- CsLaRh4As4 [P4/mmm]: r2SCAN formation energy per atom -0.85 eV per atom
- potassium aluminum protactinium nitride (KAlPaN₃) [Cmcm]: r2SCAN formation energy per atom -1.29 eV per atom
- sodium molybdenum sulfide (Na₂Mo₃S₄) [P1̄]: r2SCAN formation energy per atom -1.02 eV per atom
- ZnAlSbTe [R3m]: r²SCAN+rVV10 formation energy per atom -0.38 eV per atom
- Na₁₈LiSr₂Mg₁₉RhBi₁₉ [P1]: r²SCAN+rVV10 formation energy per atom -0.51 eV per atom
- CaY₃ZnInSe₈ [Pmn2₁]: r²SCAN+rVV10 formation energy per atom -1.73 eV per atom
- plutonium germanide (Pu₄Ge₃) [I4̄3d]: r2SCAN formation energy per atom -0.67 eV per atom
- Mg₄InPTe₄ [Cmc2₁]: HSE06 formation energy per atom -0.87 eV per atom